Computed values

We ran r2SCAN-D4//ωB97X-D3(BJ) on the gas-phase dissociative ionization e⁻ + TaEtCl3 → TaEtCl2 + Cl⁺ + 2 e⁻ (remark: not checked against measurements; a ground state's spin is unsure) and found that its thermochemical threshold energy at 0 K is 17.77 eV.

We ran B2GP-PLYP-D3(BJ)//ωB97X-D3(BJ) on the gas-phase dissociation ZnMe(Me-amd) → Zn(Me-amd) + CH3 (Me-amd: N,N'-dimethylacetamidinato) (remark: not checked against measurements) and found that its bond dissociation energy at 0 K is 3.08 eV.

We ran LDA on rescaled PBEsol geometries on the (6 5 -1) face of Mo (Im-3m) (vicinal to (110), no surface reconstruction) (remark: not checked against measurements) and found that its surface energy is 3.38 J/m².

We ran scalar-relativistic r2SCAN on the C + As system (two neutral atoms in free space) (lowest state found, classical two-body scattering using the repulsive portion of V(R), COM collision energy) (remark: not checked against measurements) and found that its momentum-transfer cross section (at 100 eV) is 2.27 Å², its momentum-transfer cross section (at 300 eV) is 1.24 Å², its momentum-transfer cross section (at 1000 eV) is 0.575 Å² and its momentum-transfer cross section (at 3000 eV) is 0.242 Å².

When a C atom (in a molecule with no bond to the surface; bonded to 3 H and C; one of 3 alike) of intact adsorbed tBuCOOH on a-SiO2 (4.1 OH/nm²) (adsorption density 0.69 nm⁻²) is calculated with r2SCAN on r2SCAN+rVV10 geometries (remark: one small patch, and a learned potential made the glass; the surface is metastable, as it has a lower form), the Bader charge of C (ground state) is 0.00 e, the Bader charge of C (with the core hole, counting its charge) is -1.07 e, the adsorbate's gain of Bader electrons with the core hole (which overstates the charge transfer) is 0.06 and the range of the initial-state C 1s shifts over the like atoms (highest less lowest) is 0.12 eV.

When the Mo + W system (two neutral atoms in free space) (energetically most favorable electronic state identified) is calculated with scalar-relativistic r2SCAN, the energy of the next electron configuration found above the lowest (0.4 Å apart) is 0.29 eV, the energy of the next electron configuration found above the lowest (0.45 Å apart) is 0.22 eV, the energy of the next electron configuration found above the lowest (0.5 Å apart) is 0.37 eV, the energy of the next electron configuration found above the lowest (0.6 Å apart) is 0.13 eV, the energy of the next electron configuration found above the lowest (0.7 Å apart) is 0.07 eV and the energy of the next electron configuration found above the lowest (0.8 Å apart) is 0.27 eV.

We ran HSE06-D3(BJ)//r2SCAN+rVV10 on the reaction O-H* + Hf(MeCp)2Me2 → O-Hf(MeCp)Me2* + MeCpH (Hf(MeCp)2Me2 = dimethylbis(methylcyclopentadienyl)hafnium) at a full inhibitor layer of butanethiol (bound by BuSH + OH* → C4H9S* + H2O; 3.3 per nm²) on a-HfO2 (6.7 OH/nm²) (A = 1.19 nm² per cell) (remark: not checked against measurements; a higher saddle may lie on the way; a surface atom is drawn up, over an unknown barrier; an unconfirmed saddle; one patch of a glass that a learned potential made) and found that its transition-state energy (relative to the separated reactants) is 2.23 eV, its activation barrier (from the adsorbed state) is 3.08 eV and its shift of the transition-state energy by the inhibitor (inhibited less uninhibited surface, each at its best site) is 2.40 eV.

We ran transition-state theory on r2SCAN+rVV10 on the reaction O-H* + MoO2Cl2 → O-MoO2Cl* + HCl at a full inhibitor layer of 3-hexyne (bound by hexyne + H* → C6H11*; 2.7 per nm²) on a-TiO2 (4.1 OH/nm²) (at a gas pressure of 10 Pa, in a 1.46 nm² simulation cell) (remark: not checked against measurements; an unconfirmed saddle; one patch of a glass that a learned potential made; with estimated vibrations) and found that its Arrhenius activation energy of the reaction from the adsorbed state (400 °C) is 0.28 eV, its log10 of the prefactor of the reaction from the adsorbed state in s⁻¹ (400 °C) is 13.2, its log10 of the rate constant of the reaction from the adsorbed state in s⁻¹ (400 °C) is 11.1 and its log10 of the reaction probability per collision (400 °C) is -2.0.

When the reaction C4H11O3Si* + H* → C4H10 + H2O3Si* at a full inhibitor layer of butyltrihydroxysilane (bound by Si(nBu)(OH)3 + OH* → SiC4H11O3* + H2O; 3.6 per nm²) on a-Al2O3 (7.2 OH/nm²) (A = 1.11 nm² per cell) is calculated with rev-vdW-DF2//r2SCAN+rVV10 (remark: r2SCAN+rVV10 missed its lab check on layers' densities and losses; one patch of a glass that a learned potential made; the slab has a lower form), the reaction energy (to the adsorbed products) is -0.42 eV, the reaction energy (to the separated products) is -0.05 eV and the desorption energy of the gaseous product is 0.37 eV.

When the reaction CHNH2* → CHNH* + H* on Al-terminated γ-TiAl(110) is calculated with r2SCAN+rVV10//rev-vdW-DF2 (remark: not checked against measurements; the slab's lower magnetic state isn't used), the reaction energy (each species adsorbed separately) is -0.65 eV.

In experiments on SiC (6H, P63mc), the defect level above the valence band is 0.6 eV (for Be, acceptor, second of two levels, p-type, Hall effect). In experiments on SiC (phase not stated), the defect level above the valence band is 0.42 eV (for Be, Hall mobility, acceptor, one of two levels of double acceptor, simplified analysis, Hall measurements). When Be on C's site in 4H-SiC (P63mc) (on the quasi-cubic site of C, net spin 1 μB at charge -1 and 0 μB at charge -2) is calculated with HISS (remark: the same atoms are lower as another defect; this method missed its lab check), the transition level above valence band (-1/-2) is 2.57 eV and the transition level below conduction band (-1/-2) is 1.11 eV.

We ran PBE0-D3(BJ)//ωB97X-D3(BJ) on the reaction CCl2BrI(g) + e⁻ → CCl2Br⁻(g) + I(g) (remark: not checked against measurements) and found that its thermochemical threshold energy at 0 K is -0.41 eV.

When an interstitial O2 molecule in amorphous InGaZnO4 (cooled at 3 K/ps) (at a site beside a void where it rests at charge 0 as a triplet O2 molecule, with O bonded to no metal, and O bonded to no metal) is calculated with DD-PBE0 (remark: a learned potential made the glass; not checked against measurements, and a related check on crystals missed; one site in one model; includes a lasting rearrangement of the glass), the effective correlation energy U is 0.25 eV.

When a Mg-on-Si substitution adjacent to Si on the N site in β-Si3N4 (P63/m) (charge +3, C1 but nearly Cs symmetry, local vibrational mode: the 2nd highest of 2, mostly of atoms other than the defect's Si, in a phonon gap) is calculated with PBEsol at r2SCAN's lattice (remark: its lab check passed, but had no case like this; may depend on the cell's size and k-points; may lie within the host's longitudinal optical band), the harmonic wavenumber is 755 cm-1.

When gaseous LaI2(OH) (name: hydroxodiiodolanthanum) is calculated with PBE0-D3(BJ)//ωB97X-D3(BJ) (remark: not checked against measurements; probably a little low, as the bonds to iodine come out too short), the vertical electron affinity is 1.18 eV and the anion vertical detachment energy is 1.34 eV.

We ran RPBE//r2SCAN+rVV10 on the reaction SiH4(g) + Cl* → H* + SiH3Cl(g) (exchange with a surface group; the two bonds swap partners) at a surface Si atom on Cl-terminated Si(001)-(2×1) under +1.5% biaxial strain (A = 2.44 nm² per surface cell) (remark: not checked against measurements) and found that its adsorption energy before reaction (negative if bound) is 0.08 eV, its reaction energy (from the separated reactants to the separated products) is -0.16 eV, its reaction energy (from the separated reactants to the adsorbed products, before desorption) is 0.74 eV and its desorption energy of the gaseous product is -0.90 eV.